Calculated properties

Calculations on Fe3MgC (Pm-3m, no. 221) with DFT-PBEsol yield a density of states within about 0.4 eV of the Fermi level of 0.845 states/eV per atom, a spin polarisation near the Fermi level of -50.42 % and a largest spin moment on one atom of 1.380 μB.

Calculations on Ga5InP6 (Pmm2, no. 25) with DFT-PBEsol yield a bulk modulus of 81 GPa.

Calculations on the (010) surface plane of Mo6W3Nb (P21/m, no. 11) (8.9 Å film) with HSEsol yield a work function of 4.77 eV.

Calculations on TaCl3Br (C2/m) with HSE06+D3 yield a density of 4.484 g/cm³, a mean distance to the nearest neighbour of 2.394 Å, a lattice constant a of 12.53 Å, a lattice constant b of 6.858 Å, a β of the conventional cell of 130.6 ° and a mean distance from Ta to its 6 nearest neighbours of 2.458 Å.